r²SCAN on r²SCAN+rVV10 geometries predicts that a C atom (in C3H7Cl2Si; bonded to 3 H and C) of the adsorbed product of the step O-H* + Si(nPr)Cl3 → O-Si(nPr)Cl2* + HCl on OH-terminated α-cristobalite SiO₂(101) bearing 4.9 single Si–OH groups per square nanometer (coverage 0.61 per nm²) (remark: the product may have lower forms) has a Bader charge on C in the ground state of 0.05 e, a q_Bader(C) with the core hole (hole charge included) of -1.10 e and an increase in the adsorbate's Bader electron population with the core hole (an overestimate of the charge transfer) of 0.05.